Simulation summary

We ran DFT (r2SCAN) on an In atom (bonded to 6 O; 3.63 Å from the defect) at interstitial H (charge -1; as H on metal; nearest metals In at 1.9 Å, In at 2.0 Å, Ga at 3.2 Å, Ga at 3.2 Å and In at 3.5 Å) in amorphous In-Ga oxide (In:Ga = 1:2) (remark: such values missed their lab check, which had only other elements; a learned potential made the glass; usually not the lowest form at this charge; includes a lasting rearrangement of the glass) and found that its ¹¹⁵In C_Q is -167 MHz and its electric-field-gradient (EFG) asymmetry η is 0.65.
We ran LAK on r2SCAN geometries on an In atom (with a share of the trapped electrons; neighbours O at 2.12, 2.23, 2.36 and 2.37 Å; nearest metal Zn at 2.66 Å; 3.88 Å from the defect) at an O vacancy with one H 6.0 Å away (charge -1; as H on metal; the missing O was bonded to 1 In and 2 Ga; the metals nearest to the vacant site are In at 2.0 Å, Zn at 2.3 Å, Ga at 2.5 Å, Ga at 3.0 Å and In at 3.1 Å) in amorphous oxide with a metal composition of In:Ga:Zn = 2:3:1 (remark: such values missed their lab check, which had only other elements; a learned potential made the glass; it may ionize in a larger cell; metals trap two of the electrons, and in HSE06 such forms are almost never as stable as charge +1) and found that its ¹¹⁵In C_Q is -238 MHz and its electric-field-gradient (EFG) asymmetry η is 0.61.
When an In atom (bonded to 7 O at 2.12 to 2.37 Å) in amorphous ternary oxide containing indium and gallium in a mole ratio of 3 to 1 (defect-free quenched configuration #5) is calculated with HSE06 on r2SCAN geometries (remark: such values missed their lab check, which had only other elements; a learned potential made the glass), the ¹¹⁵In C_Q is 197 MHz.
When an In atom (bonded to 4 O at 2.01 to 2.10 Å) in amorphous ternary oxide containing indium and zinc in a mole ratio of 1 to 3 (defect-free quenched configuration #5) is calculated with DFT (r2SCAN) (remark: such values missed their lab check, which had only other elements; a learned potential made the glass), the ¹¹⁵In C_Q is 285 MHz and the electric-field-gradient (EFG) asymmetry η is 0.67.
When an In atom (bonded to 5 O; 3.97 Å from the defect) at an O vacancy (charge +2; the missing O was bonded to 3 In and 1 Ga; nearest metals In at 2.4 Å, Ga at 2.5 Å, In at 2.5 Å, In at 2.6 Å and Ga at 3.3 Å) in amorphous In-Ga oxide (In:Ga = 2:1) is calculated with DFT (r2SCAN) (remark: such values missed their lab check, which had only other elements; a learned potential made the glass; includes a lasting rearrangement of the glass), the ¹¹⁵In C_Q is -279 MHz and the electric-field-gradient (EFG) asymmetry η is 0.41.
We ran HSE06 on r2SCAN geometries on an In atom (bonded to 6 O; 3.81 Å from the defect) at interstitial H (charge +1; as a hydroxyl; nearest metals In at 2.4 Å, In at 2.6 Å, In at 2.7 Å, In at 2.8 Å and In at 3.1 Å) in amorphous oxide with a metal composition of In:Ga:Zn = 10:1:1 (remark: such values missed their lab check, which had only other elements; a learned potential made the glass; the sign means little, as η is near 1) and found that its ¹¹⁵In C_Q is 223 MHz.
When an In atom (bonded to 6 O; 3.57 Å from the defect) at an O vacancy (charge +2; the missing O was bonded to 1 In and 2 Ga; nearest metals Ga at 2.1 Å, Ga at 2.2 Å, In at 2.8 Å, In at 3.4 Å and In at 3.5 Å) in amorphous oxide with a metal composition of In:Ga:Zn = 3:1:1 is calculated with LAK on r2SCAN geometries (remark: such values missed their lab check, which had only other elements; a learned potential made the glass; the sign means little, as η is near 1), the ¹¹⁵In C_Q is 168 MHz.
We ran HSE06 on r2SCAN geometries on an In atom (bonded to 5 O at 2.08 to 2.25 Å) in amorphous ternary oxide containing indium and zinc in a mole ratio of 1 to 2 (defect-free quenched configuration #6) (remark: such values missed their lab check, which had only other elements; a learned potential made the glass) and found that its ¹¹⁵In C_Q is 239 MHz.
We ran HSE06 on r2SCAN geometries on an In atom (bonded to 6 O; 2.97 Å from the defect) (the lower in coupling of 2 such) at interstitial H (charge -1; as a hydroxyl; nearest metals Zn at 2.4 Å, In at 2.5 Å, Zn at 2.7 Å, In at 2.8 Å and In at 3.0 Å) in amorphous oxide with a metal composition of In:Ga:Zn = 4:1:1 (remark: such values missed their lab check, which had only other elements; a learned potential made the glass; it may ionize in a larger cell; metals trap two of the electrons, and in HSE06 such forms are almost never as stable as charge +1) and found that its ¹¹⁵In C_Q is -163 MHz.
We ran HSE06 on r2SCAN geometries on an In atom (bonded to 6 O at 2.09 to 2.43 Å) in amorphous In<sub>2</sub>O<sub>3</sub> (defect-free quenched configuration #5) (remark: such values missed their lab check, which had only other elements; a learned potential made the glass) and found that its ¹¹⁵In C_Q is -218 MHz.
When an In atom (bonded to 6 O; to 5 O without the defect; 2.97 Å from the defect) at an O vacancy (charge +2; the missing O was bonded to 3 In; nearest metals In at 2.1 Å, In at 2.3 Å, In at 2.4 Å, In at 3.0 Å and In at 3.2 Å) in amorphous In-Ga-Zn oxide (In:Ga:Zn = 5:1:6) is calculated with LAK on r2SCAN geometries (remark: such values missed their lab check, which had only other elements; a learned potential made the glass), the ¹¹⁵In C_Q is -326 MHz.
We ran HSE06 on r2SCAN geometries on an In atom (bonded to 6 O; 3.08 Å from the defect) at an O vacancy holding one H (charge -1; as H on metal; the missing O was bonded to 3 In; nearest metals In at 1.9 Å, In at 2.0 Å, In at 2.7 Å, Zn at 3.0 Å and Zn at 3.1 Å) in amorphous ternary oxide containing indium and zinc in a mole ratio of 2 to 1 (remark: such values missed their lab check, which had only other elements; a learned potential made the glass; it may ionize in a larger cell; metals trap two of the electrons, and in HSE06 such forms are almost never as stable as charge +1) and found that its ¹¹⁵In C_Q is -235 MHz.